First-principles data

HfTi5NbN7 (space group Imm2) | mBEEF (remark: doubtful: it includes the strain energy of another functional's geometry) | formation energy -1.70 eV per atom